DFT results

With ωB97M-V/SMD//B3LYP-D4, we obtain for the GeH(GeH₃)(SiH₃)-SiH₃ + H₂O₂ reaction in water (Ge–Si bond oxidation, cluster model of SiGe) (extra explicit H2O: 3, etchant: 1 mol/L, reaction type: multistep oxidation) (remark: this method missed its lab check; no saddle was found, so a constrained structure stands in for it) an electronic energy of the first transition state relative to the separated reactants (Si-O forms, Ge-Si breaks and 2 H transfers) of 66.2 kJ/mol.
With r2SCAN+rVV10//rev-vdW-DF2, we obtain for PO on the Ru/Si-terminated CsCl-type RuSi(110) surface (remark: the same calculation in rev-vdW-DF2 missed its lab check) a formation energy E_f with respect to gaseous H₂O, PH₃ and H₂ of -0.85 eV.
Calculations on the reaction O-H* + HfCl4 → O-HfCl3* + HCl on amorphous WO3 with 4.1 OH per nm² (a model of tungsten's native oxide) (1.46 nm² cell) with ωB97M-V//r2SCAN+rVV10 (remark: not checked against measurements; one patch of a glass that a learned potential made) yield a reaction energy to the adsorbed products, relative to the separated reactants of -1.02 eV, an overall energy change of reaction from isolated reactants to isolated products of -0.77 eV and an E_des of the gaseous product of 0.25 eV.
With ωB97X-D3(BJ), we obtain for gaseous HfCl(OMe)2 (name: chlorodimethoxohafnium) a charge on the Hf atom from Hirshfeld population analysis (HPA) of 0.65 e, a charge on the Cl atom from Hirshfeld population analysis (HPA) of -0.26 e, a Hirshfeld charge on each methoxy ligand of -0.20 e, a Hirshfeld spin population ρ_spin(Hf) of 0.94, a Hirshfeld spin population ρ_spin(Cl) of 0.02 and a spin population per OMe ligand (Hirshfeld) of 0.02.
Calculations on the reaction [C4H8O]H* + Ru(EtCp)2 → [C4H8O]Ru(EtCp)* + EtCpH (Ru(EtCp)2 = bis(ethylcyclopentadienyl)ruthenium) at a full inhibitor layer of butanal (bound by butanal + H* → C4H9O*; 3.0 per nm²) on hydroxylated (1̄11) surface of monoclinic ZrO₂, with 4.5 bridging OH groups per nm² (1.33 nm² supercell, gas pressure 10 Pa) with transition-state theory on HSE06-D3(BJ)//r2SCAN+rVV10 (remark: not checked against measurements; from a constrained structure, not a true saddle; with estimated vibrations) yield an Arrhenius activation energy of the surface reaction starting from the adsorbed state at 250 °C of 2.24 eV, a log k (base 10, k in s⁻¹) for the surface reaction from the adsorbed state at 250 °C of -9.1, a log10(k_rev/s⁻¹) at 250 °C of 9.9 and a log10 of the reactive sticking coefficient at 250 °C of -21.2.
With HSE06 on r2SCAN geometries, we obtain for an O atom (bonded to 2 In and 1 Ga; 3.77 Å from the defect) at interstitial H (charge -1; as H on metal; nearest metals Ga at 1.7 Å, In at 2.0 Å, In at 2.4 Å, In at 3.2 Å and Ga at 3.4 Å) in low-density a-InGaZnO₄ (ρ = 4.75 g/cm³) (remark: such values missed their lab check; a learned potential made the glass; usually not the lowest form at this charge) a NQCC C_Q for ¹⁷O of 5.93 MHz.
Calculations on the gas-phase reaction Al(CH3)3 + SiH3NHSiH3 → Al(N(SiH3)2)(CH3)2 + CH4 (second reactant: a molecular model of an imide bridge; surface modeled: silicon nitride) with PBE0-D3(BJ)//ωB97X-D3(BJ) (remark: not checked against measurements) yield a ΔH_rxn at 298 K of -113.8 kJ/mol.
Calculations on gaseous AlClBr2 (name: dibromochloroaluminium) with binary-encounter-Bethe (BEB) theory on Hartree-Fock orbitals with an ωB97M-V threshold (remark: not checked against measurements) yield an electron-impact ionisation rate coefficient for Maxwellian electrons at kT = 2 eV of 2.5e-16 m³/s, an electron-impact ionisation rate coefficient for Maxwellian electrons at kT = 3 eV of 2.5e-15 m³/s, an electron-impact ionisation rate coefficient for Maxwellian electrons at kT = 5 eV of 1.8e-14 m³/s and an electron-impact ionisation rate coefficient for Maxwellian electrons at kT = 10 eV of 9.6e-14 m³/s.